LDA predicts that CH4N2Te [P21212] (at 0.5 GPa) has a hole mass (harmonic mean over directions) of 0.668 m_e.